When Be_C in 4H-SiC (space group P63mc, no. 186) (4H polytype, charge -1, spin 1/2, on the quasi-cubic site of C, about Cs symmetry, nucleus: Si with 4 C at 1.88 to 1.90 Å, 4.76 Å from the atom with the most spin, mean of 2 alike) is calculated with HSE06 (remark: rough, as it's sensitive to the k-mesh; the isotropic part lacks core polarization), the ²⁹Si isotropic hyperfine coupling constant is -3.22 MHz and the ²⁹Si anisotropic hyperfine parameter b (with A∥ = a + 2b) is -2.71 MHz.

We ran r²SCAN on HSE06 geometries on Pt on Si's site next to Zn on Si's site in diamond cubic Si (space group Fd-3m) (charge -1, spin 1/2, about Cs symmetry, nucleus: Si with 4 Si at 2.36 Å, 5.99 Å from the atom with the most spin, mean of 2 alike) (remark: sensitive to the k-mesh; the isotropic part lacks core polarization) and found that its ²⁹Si isotropic hyperfine coupling constant is -22.5 MHz and its ²⁹Si anisotropic hyperfine parameter b (with A∥ = a + 2b) is -2.16 MHz.